With r2SCAN+SOC, we obtain for In5PSb4 in R3m a volume of 33.2 Å³/atom.
Calculations on TiRuPdGa in I-4m2, #119 (in the unit cell of ZrRuPdGa) with TM yield an electronic density of states near the Fermi level (within about 0.2 eV) of 0.351 states/eV per atom and an average v_F of 5.274 10⁵ m/s.
Calculations on Ga₂S₂Se in Imm2, #44 with MACE-MPA-0+D3(BJ) (machine-learned potential) yield a volume of 22.7 Å³/atom.
Calculations on Cu3AlNi2 in P3m1 with r2SCAN+rVV10 yield an electronic density of states near the Fermi level (within about 0.2 eV) of 0.653 states/eV per atom, a spin polarisation of the electronic states near the Fermi level of -39.84 % and a maximum site-projected spin moment of 0.588 μ_B.
With DFT (LDA), we obtain for K₃H₃BrCl₂I₃ in P1, #1 a volume of 32.8 Å³/atom.
With DFT-HSE06, we obtain for In₅N₂PAs₂ in R3m, #160 (+2.4% (0001) biaxial strain, out-of-plane dimension fixed) a computed band-gap energy of 0.00 eV.
Calculations on ScAgGa in P-6m2 with DFT-PBEsol yield a cell length a of 4.443 angstrom, a unit-cell edge length c of 3.140 angstrom, a density ρ of 6.886 g/cm3 and an average nearest-neighbour interatomic distance of 2.712 angstrom.
With DFT-PBEsol, we obtain for SrCaRh4Sn4 in Cmmm a bulk modulus B of 91 GPa.
Calculations on SnSi4O9 in C2 with AM05 (remark: doubtful: it includes the strain energy of another functional's geometry) yield a heat of formation of -2.44 eV per atom.
Calculations on BaAgAuF₆ in C2, #5 with r2SCAN-L (remark: doubtful: it includes the strain energy of another functional's geometry) yield a heat of formation of -2.09 eV per atom.
Calculations on ordered Cs₀.₅Rb₀.₅VN₂ in F-43m, #216 (uniaxial [110] strain of +2%, laterally clamped) with DFT-HSE06 yield a computed band-gap energy of 1.24 eV.
Calculations on ScSeF in Pnma (on the lattice of YSeF) with B1WC yield a computed band-gap energy of 2.71 eV.